Calculated properties

(101)-oriented alpha-cristobalite SiO2 with a silanol number of 4.9 OH/nm2 (all single silanols), reaction O-GaEt2* + H2O2 → O-GaEt(OOH)* + C2H6 (co-reactant's ligand exchange; following O-H* + GaEt3 → O-GaEt2* + C2H6; the grafted Ga is bonded to one O and one OH of the surface), 1.63 nm² cell by HSE06-D3(BJ)//r2SCAN+rVV10 with a ωB97M-V cluster correction (remark: r2SCAN+rVV10 missed its lab check on barriers) → Ea (from the adsorbed state) 1.29 eV, ΔETS (vs. separated reactants) 0.52 eV, reverse energy barrier from the product state before desorption 1.36 eV
H-terminated Ge(001)-(2×1), reaction Si3H8(g) + H* → Si2H5* + SiH4(g) (exchange with a surface group; the molecule's Si atom gives one of its own H atoms to the leaving group, and takes the surface's) at a surface Ge atom, 2.56 nm² cell by rev-vdW-DF2//r2SCAN+rVV10 (remark: not checked against measurements) → activation barrier from the adsorbed state 1.68 eV, energy of the transition state above the separated reactants 1.25 eV, energy barrier of the reverse surface reaction, from adsorbed products 1.96 eV, effective energy barrier including the desorption step (largest climb from any state to any later state) 1.68 eV
β-Si3N4(0001) with 6.0 NH2 and 6.0 NH per nm², reaction N-SiH(NMe2)2* + NH3 + NH3 → N-SiH(NH2)(NMe2)* + HNMe2 + NH3 (co-reactant's ligand exchange; following N-H* + SiH(NMe2)3 → N-SiH(NMe2)2* + HNMe2; the grafted Si is bonded to one NH of the surface), 1.50 nm² cell by HSE06-D3(BJ)//r2SCAN+rVV10 (remark: r2SCAN+rVV10 missed its lab check on barriers) → Ea (from the adsorbed state) 1.61 eV, ΔETS (vs. separated reactants) 0.92 eV, reverse energy barrier from the product state before desorption 1.38 eV
dimerized Si(100)-(2×1) with one terminal Si-H bond per dimer atom, etch step (*Si)2(*SiH)Si(NH2) + HCl(g) → (*Si)2SiCl(NH2) + *SiH2 (HCl breaking the Si-Si dimer bond), 1.18 nm² cell by HSE06-D3(BJ)//r2SCAN+rVV10 (remark: r2SCAN+rVV10 missed its lab check on barriers; a higher saddle may lie on the way; a proton is already shared or passed in the adsorbed state) → energy barrier from the adsorbed reactants to the transition state 1.54 eV
otherwise H-saturated Si(110), reaction CH3* + H* → CH4(g) (recombinative desorption) at two top atoms that face each other across a trough (Ge-CH3 and Ge-H), 1.25 nm² cell by rev-vdW-DF2//r2SCAN+rVV10 (remark: r2SCAN+rVV10 missed its lab check on barriers; a state with two lone dangling bonds may have a lower, spin-polarized form) → Ea (relative to the path's starting point) 2.17 eV, energy barrier of the reverse surface reaction, from adsorbed products 1.04 eV